amorphous SiO2 with 4.1×10¹⁴ OH/cm², reaction [C11H19O2]* + HfCl4 → Cl* + [C11H19O2]HfCl3 at a full inhibitor layer of 2,2,6,6-tetramethyl-3,5-heptanedione (enol) (bound by Hthd + OH* → C11H19O2* + H2O; 1.4 per nm²), 1.45 nm² surface unit cell, gas-phase pressure of 10 Pa | transition-state theory on rev-vdW-DF2//r2SCAN+rVV10 (remark: not checked against measurements; an unconfirmed saddle; one patch of a glass that a learned potential made; the reference layer relaxed to a lower form; the slab has a lower form; with estimated vibrations) | log10 of the surface reaction rate constant relative to the adsorbed state, k in s⁻¹, T = 250 °C -9.2